Computed values

Calculations on CsBr₂F (space group P4/mmm) with r2SCAN+rVV10 shifted to the HSE06 gap yield a calculated absorption edge offset above Eg of 0.91 eV, a direct-transition absorption onset at α = 10 × 10⁴ cm⁻¹ of 4.05 eV, a 589 nm absorption coefficient due to k-conserving transitions of 0.00 per μm and an ideal solar cell efficiency for a 0.5 μm thick absorber with direct absorption only of 0.2 %.

Calculations on AgLaSrTeS₂ (space group Cmcm) with r2SCAN+rVV10 shifted to the HSE06 gap yield a calculated absorption edge offset above Eg of 1.01 eV, a direct-transition absorption onset at α = 10 × 10⁴ cm⁻¹ of 3.22 eV, a 589 nm absorption coefficient due to k-conserving transitions of 0.25 per μm and an ideal solar cell efficiency for a 0.5 μm thick absorber with direct absorption only of 9.4 %.

Calculations on Pa₂Y₂Se₇ (space group Imm2) with r2SCAN shifted to the HSE06 gap yield a calculated absorption edge offset above Eg of 0.02 eV, a direct-transition absorption onset at α = 10 × 10⁴ cm⁻¹ of 0.55 eV, a 589 nm absorption coefficient due to k-conserving transitions of 19 per μm and an ideal solar cell efficiency for a 0.5 μm thick absorber with direct absorption only of 12.8 %.

With r2SCAN shifted to the HSE06 gap, we obtain for RhAs₂ (rhodium diarsenide) (space group P2₁/c) a calculated absorption edge offset above Eg of 0.09 eV, a direct-transition absorption onset at α = 10 × 10⁴ cm⁻¹ of 1.24 eV, a 589 nm absorption coefficient due to k-conserving transitions of 34 per μm and an ideal solar cell efficiency for a 0.5 μm thick absorber with direct absorption only of 21.9 %.

With r2SCAN+rVV10 shifted to the HSE06 gap, we obtain for C15H18N2O4 (space group P-1) a calculated absorption edge offset above Eg of 0.08 eV, a direct-transition absorption onset at α = 10 × 10⁴ cm⁻¹ of 2.80 eV, a 589 nm absorption coefficient due to k-conserving transitions of 0.00 per μm and an ideal solar cell efficiency for a 0.5 μm thick absorber with direct absorption only of 6.6 %.

With r2SCAN+U shifted to the HSE06 gap, we obtain for TiMn₃Ca₂Sr₂O₁₂ (space group Pm) a calculated absorption edge offset above Eg of 0.26 eV, a direct-transition absorption onset at α = 10 × 10⁴ cm⁻¹ of 2.65 eV, a 589 nm absorption coefficient due to k-conserving transitions of 0.00 per μm and an ideal solar cell efficiency for a 0.5 μm thick absorber with direct absorption only of 13.9 %.

With r2SCAN shifted to the HSE06 gap, we obtain for Os₂NaCs₃O₈ (space group P-3m1) a calculated absorption edge offset above Eg of 0.06 eV, a direct-transition absorption onset at α = 10 × 10⁴ cm⁻¹ of 2.70 eV, a 589 nm absorption coefficient due to k-conserving transitions of 0.00 per μm and an ideal solar cell efficiency for a 0.5 μm thick absorber with direct absorption only of 9.1 %.

With r2SCAN+rVV10 shifted to the HSE06 gap, we obtain for BiNa₂AsTe₄ (space group P2/m) a calculated absorption edge offset above Eg of 0.40 eV, a direct-transition absorption onset at α = 10 × 10⁴ cm⁻¹ of 1.77 eV, a 589 nm absorption coefficient due to k-conserving transitions of 26 per μm and an ideal solar cell efficiency for a 0.5 μm thick absorber with direct absorption only of 21.3 %.

Calculations on CdSe (space group Pmmn) with r2SCAN+rVV10 shifted to the HSE06 gap yield a calculated absorption edge offset above Eg of 0.11 eV, a direct-transition absorption onset at α = 10 × 10⁴ cm⁻¹ of 2.80 eV, a 589 nm absorption coefficient due to k-conserving transitions of 5.1 per μm and an ideal solar cell efficiency for a 0.5 μm thick absorber with direct absorption only of 26.9 %.

Calculations on MnCeLi₂S₄ (space group Imma) with r2SCAN shifted to the HSE06 gap yield a calculated absorption edge offset above Eg of 0.08 eV, a direct-transition absorption onset at α = 10 × 10⁴ cm⁻¹ of 1.76 eV, a 589 nm absorption coefficient due to k-conserving transitions of 21 per μm and an ideal solar cell efficiency for a 0.5 μm thick absorber with direct absorption only of 29.9 %.

With r2SCAN+rVV10 shifted to the HSE06 gap, we obtain for PuInNa₂Br₆ (space group R3) a calculated absorption edge offset above Eg of 0.17 eV, a direct-transition absorption onset at α = 10 × 10⁴ cm⁻¹ of 5.01 eV, a 589 nm absorption coefficient due to k-conserving transitions of 0.00 per μm and an ideal solar cell efficiency for a 0.5 μm thick absorber with direct absorption only of 4.9 %.

With r2SCAN+rVV10 shifted to the HSE06 gap, we obtain for NbRb₃Te₂Se₂ (space group Fmm2) a calculated absorption edge offset above Eg of 0.03 eV, a direct-transition absorption onset at α = 10 × 10⁴ cm⁻¹ of 2.56 eV, a 589 nm absorption coefficient due to k-conserving transitions of 0.00 per μm and an ideal solar cell efficiency for a 0.5 μm thick absorber with direct absorption only of 19.1 %.

Calculations on BaTl₂Se₂ (space group R-3m) with r2SCAN+rVV10 shifted to the HSE06 gap yield a calculated absorption edge offset above Eg of 0.48 eV, a direct-transition absorption onset at α = 10 × 10⁴ cm⁻¹ of 2.99 eV, a 589 nm absorption coefficient due to k-conserving transitions of 0.00 per μm and an ideal solar cell efficiency for a 0.5 μm thick absorber with direct absorption only of 12.2 %.

Calculations on EuSrF₄ (space group P4/mmm) with r2SCAN shifted to the HSE06 gap yield a calculated absorption edge offset above Eg of 1.01 eV, a direct-transition absorption onset at α = 10 × 10⁴ cm⁻¹ of 3.96 eV, a 589 nm absorption coefficient due to k-conserving transitions of 0.00 per μm and an ideal solar cell efficiency for a 0.5 μm thick absorber with direct absorption only of 0.9 %.

Calculations on HgRbF₄ (space group C2/c) with r2SCAN shifted to the HSE06 gap yield a calculated absorption edge offset above Eg of 0.03 eV, a direct-transition absorption onset at α = 10 × 10⁴ cm⁻¹ of 3.58 eV, a 589 nm absorption coefficient due to k-conserving transitions of 0.00 per μm and an ideal solar cell efficiency for a 0.5 μm thick absorber with direct absorption only of 5.9 %.

With r2SCAN shifted to the HSE06 gap, we obtain for NpPaCa₂O₈ (space group P2/m) a calculated absorption edge offset above Eg of 0.06 eV, a direct-transition absorption onset at α = 10 × 10⁴ cm⁻¹ of 3.06 eV, a 589 nm absorption coefficient due to k-conserving transitions of 0.00 per μm and an ideal solar cell efficiency for a 0.5 μm thick absorber with direct absorption only of 13.5 %.

Calculations on NbZr₃Cr₄F₂₄ (space group Pm) with r2SCAN+U shifted to the HSE06 gap yield a calculated absorption edge offset above Eg of 0.52 eV, a direct-transition absorption onset at α = 10 × 10⁴ cm⁻¹ of 3.10 eV, a 589 nm absorption coefficient due to k-conserving transitions of 0.00 per μm and an ideal solar cell efficiency for a 0.5 μm thick absorber with direct absorption only of 2.9 %.

Calculations on InBi₃O₇ (space group C222₁) with r2SCAN shifted to the HSE06 gap yield a calculated absorption edge offset above Eg of 0.13 eV, a direct-transition absorption onset at α = 10 × 10⁴ cm⁻¹ of 0.52 eV, a 589 nm absorption coefficient due to k-conserving transitions of 19 per μm and an ideal solar cell efficiency for a 0.5 μm thick absorber with direct absorption only of 8.2 %.

With r2SCAN+rVV10 shifted to the HSE06 gap, we obtain for RhBa₆N₂Cl₃ (space group C2/m) a calculated absorption edge offset above Eg of 0.09 eV, a direct-transition absorption onset at α = 10 × 10⁴ cm⁻¹ of 2.35 eV, a 589 nm absorption coefficient due to k-conserving transitions of 9.6 per μm and an ideal solar cell efficiency for a 0.5 μm thick absorber with direct absorption only of 22.5 %.

With r2SCAN+rVV10 shifted to the HSE06 gap, we obtain for CrAgBaTe₃ (space group P2₁/m) a calculated absorption edge offset above Eg of 0.34 eV, a direct-transition absorption onset at α = 10 × 10⁴ cm⁻¹ of 1.49 eV, a 589 nm absorption coefficient due to k-conserving transitions of 20 per μm and an ideal solar cell efficiency for a 0.5 μm thick absorber with direct absorption only of 16.1 %.

Calculations on RuZn₃Rb₂F₁₂ (space group R-3m) with r2SCAN shifted to the HSE06 gap yield a calculated absorption edge offset above Eg of 0.03 eV, a direct-transition absorption onset at α = 10 × 10⁴ cm⁻¹ of 4.89 eV, a 589 nm absorption coefficient due to k-conserving transitions of 0.00 per μm and an ideal solar cell efficiency for a 0.5 μm thick absorber with direct absorption only of 2.5 %.

With r2SCAN shifted to the HSE06 gap, we obtain for CuLiNa₂Te₂ (space group Ibam) a calculated absorption edge offset above Eg of 0.13 eV, a direct-transition absorption onset at α = 10 × 10⁴ cm⁻¹ of 3.14 eV, a 589 nm absorption coefficient due to k-conserving transitions of 0.00 per μm and an ideal solar cell efficiency for a 0.5 μm thick absorber with direct absorption only of 13.1 %.

With r2SCAN+rVV10 shifted to the HSE06 gap, we obtain for NpLaCs₂Se₄ (space group P-3m1) a calculated absorption edge offset above Eg of 0.45 eV, a direct-transition absorption onset at α = 10 × 10⁴ cm⁻¹ of 2.29 eV, a 589 nm absorption coefficient due to k-conserving transitions of 5.7 per μm and an ideal solar cell efficiency for a 0.5 μm thick absorber with direct absorption only of 18.9 %.

Calculations on GaLaBaS₄ (space group P2₁/m) with r2SCAN+rVV10 shifted to the HSE06 gap yield a calculated absorption edge offset above Eg of 1.06 eV, a direct-transition absorption onset at α = 10 × 10⁴ cm⁻¹ of 3.96 eV, a 589 nm absorption coefficient due to k-conserving transitions of 0.00 per μm and an ideal solar cell efficiency for a 0.5 μm thick absorber with direct absorption only of 1.3 %.

Calculations on Au₂Rb₄O (space group I4/mmm) with r2SCAN shifted to the HSE06 gap yield a calculated absorption edge offset above Eg of 0.10 eV, a direct-transition absorption onset at α = 10 × 10⁴ cm⁻¹ of 2.57 eV, a 589 nm absorption coefficient due to k-conserving transitions of 4.9 per μm and an ideal solar cell efficiency for a 0.5 μm thick absorber with direct absorption only of 28.2 %.

With r2SCAN+rVV10 shifted to the HSE06 gap, we obtain for Rb2K3AuP2 (space group P63/mmc) a calculated absorption edge offset above Eg of 0.51 eV, a direct-transition absorption onset at α = 10 × 10⁴ cm⁻¹ of 2.13 eV, a 589 nm absorption coefficient due to k-conserving transitions of 8.5 per μm and an ideal solar cell efficiency for a 0.5 μm thick absorber with direct absorption only of 20.2 %.

Calculations on Nd₄N₂S₃ (space group C2/m) with r2SCAN shifted to the HSE06 gap (remark: 4f levels left out) yield a calculated absorption edge offset above Eg of 0.86 eV, a direct-transition absorption onset at α = 10 × 10⁴ cm⁻¹ of 3.33 eV, a 589 nm absorption coefficient due to k-conserving transitions of 0.23 per μm and an ideal solar cell efficiency for a 0.5 μm thick absorber with direct absorption only of 8.2 %.

With r2SCAN+rVV10 shifted to the HSE06 gap, we obtain for Bi₄CaS₇ (space group Cm) a calculated absorption edge offset above Eg of 0.16 eV, a direct-transition absorption onset at α = 10 × 10⁴ cm⁻¹ of 2.44 eV, a 589 nm absorption coefficient due to k-conserving transitions of 1.4 per μm and an ideal solar cell efficiency for a 0.5 μm thick absorber with direct absorption only of 22.2 %.

Calculations on C15H9Br2NO3 (space group P-1) with r2SCAN+rVV10 shifted to the HSE06 gap yield a calculated absorption edge offset above Eg of 0.05 eV, a direct-transition absorption onset at α = 10 × 10⁴ cm⁻¹ of 2.57 eV, a 589 nm absorption coefficient due to k-conserving transitions of 0.00 per μm and an ideal solar cell efficiency for a 0.5 μm thick absorber with direct absorption only of 10.4 %.

Calculations on CuSmTeS (space group Pbca) with r2SCAN shifted to the HSE06 gap (remark: 4f levels left out) yield a calculated absorption edge offset above Eg of 0.24 eV, a direct-transition absorption onset at α = 10 × 10⁴ cm⁻¹ of 2.40 eV, a 589 nm absorption coefficient due to k-conserving transitions of 5.0 per μm and an ideal solar cell efficiency for a 0.5 μm thick absorber with direct absorption only of 18.7 %.

Calculations on NiBa₄SbO₈ (space group Cmmm) with r2SCAN+U shifted to the HSE06 gap yield a calculated absorption edge offset above Eg of 0.12 eV, a direct-transition absorption onset at α = 10 × 10⁴ cm⁻¹ of 2.32 eV, a 589 nm absorption coefficient due to k-conserving transitions of 0.16 per μm and an ideal solar cell efficiency for a 0.5 μm thick absorber with direct absorption only of 18.4 %.

Calculations on ZnCd₂TeO₆ (space group R3) with r2SCAN shifted to the HSE06 gap yield a calculated absorption edge offset above Eg of 0.83 eV, a direct-transition absorption onset at α = 10 × 10⁴ cm⁻¹ of 4.18 eV, a 589 nm absorption coefficient due to k-conserving transitions of 0.00 per μm and an ideal solar cell efficiency for a 0.5 μm thick absorber with direct absorption only of 2.1 %.